First-principles data

CH3CH(CH3)OH* dissociating to CH3CH(CH2)OH* + H* on Ru(0001) at 3.1 Me-amd/nm², 1.59 nm² cell, Me-amd: N,N'-dimethylacetamidinate; harmonic transition-state theory on r2SCAN+rVV10//rev-vdW-DF2 (remark: the same calculation in rev-vdW-DF2 missed its lab check on clean surfaces' barriers; the barrier may be too high, as the path starts above the reactants' lowest state; may be too fast, as any rise to the separated fragments isn't counted); log10 of the forward rate constant in s⁻¹ at 200 °C: -0.1; log10 of the forward rate constant in s⁻¹ at 300 °C: 1.8; log10 of the forward rate constant in s⁻¹ at 400 °C: 3.1; log10 of the reactive sticking probability at 300 °C, assuming no blocking by the layer: -10.3